r2SCAN gives an O atom (bonded to 1 Ga and 2 Zn; 3.89 Å from the defect) at an O vacancy with two H 3.4 and 5.8 Å away (charge +2; as one H on metal and a hydroxyl; the missing O was bonded to 2 Ga and 1 Zn; the metals nearest to the vacant site are Ga at 1.7 Å, Ga at 2.0 Å, Zn at 2.2 Å, Ga at 3.3 Å and Zn at 3.4 Å) in amorphous gallium zinc oxide with an atomic Ga:Zn ratio of 2:1 (remark: such values missed their lab check; a learned potential made the glass; includes a lasting rearrangement of the glass) a quadrupole coupling C_Q of ¹⁷O of 5.43 MHz and a field-gradient asymmetry η of 0.24.